1. BiSb3SeTe5 (Cm), neutral Te vacancy (site 4 of 5), 30-atom cell, from the pure elements: DFT-LDA (remark: doubtful: it includes the strain energy of another functional's geometry) defect formation energy 1.8 eV
2. trigonal barium silicide, neutral Si vacancy, 54-atom supercell, Si-rich conditions: DFT (PBE) defect formation energy 0.8 eV
3. HfZrCN (#160), neutral Zr vacancy, 28-atom cell, chemical potentials of the pure elements: SevenNet-l3i5 (machine-learned potential) defect formation energy 4.4 eV
4. cubic perovskite SrTaO3, neutral Ta vacancy, 40-atom cell, chemical potentials of the pure elements: DFT (r2SCAN) (remark: doubtful) defect formation energy -0.1 eV
5. thallium indium sulfide-II, neutral Tl vacancy, 28-atom cell, chemical potentials of the pure elements: optB86b-vdW (remark: doubtful: it includes the strain energy of another functional's geometry) defect formation energy 1.1 eV
6. YAuPb (#216), neutral Y on the Pb site, 24-atom cell, chemical potentials of the pure elements: LAK defect formation energy 1.1 eV
7. In2PSb (#160), neutral P vacancy, 28-atom cell, chemical potentials of the pure elements: DFT (PBEsol) defect formation energy 1.8 eV
8. MgZnO2 (P3m1), neutral O interstitial, 36-atom cell, from the pure elements: r²SCAN+D3(BJ) defect formation energy 1.7 eV
9. Cd2SSe (#156), neutral Se vacancy, 36-atom cell, chemical potentials of the pure elements: DFT (PBEsol) defect formation energy 2.4 eV
10. KNaI2 (#166), neutral K vacancy, 28-atom cell, chemical potentials of the pure elements: DFT-LDA (remark: doubtful: it includes the strain energy of another functional's geometry) defect formation energy 4.3 eV
11. Mo3TaS6Se2 (#156), neutral Mo vacancy (site 3 of 3), 36-atom cell, chemical potentials of the pure elements: DFT-LDA (remark: doubtful: it includes the strain energy of another functional's geometry) defect formation energy 6.8 eV
12. Al3BN4 (P-42m), neutral Al vacancy (site 2 of 2), under +2.4% of biaxial strain in the (001) plane, 32-atom cell, from the pure elements: DFT (PBE) (remark: doubtful: it includes the strain energy of another functional's geometry) defect formation energy 7.2 eV
13. C15 TaV2, neutral Ta vacancy, 24-atom supercell, Ta-rich conditions: DFT-LDA (remark: doubtful: it includes the strain energy of another functional's geometry) defect formation energy 5.9 eV
14. aluminum(III) oxide (#160), neutral Al self-interstitial, 35-atom supercell, Al-rich conditions: DFT (PBEsol) (remark: doubtful: it includes the strain energy of another functional's geometry) defect formation energy 5.5 eV
15. YScN2 (#123), neutral Sc on the Y site, 32-atom cell, chemical potentials of the pure elements: PET-OMat-S (machine-learned potential) defect formation energy -0.5 eV
16. 2H-tantalum disulphide, neutral Ta vacancy, 24-atom supercell, S-rich conditions: PBE+D3(BJ) defect formation energy 2.2 eV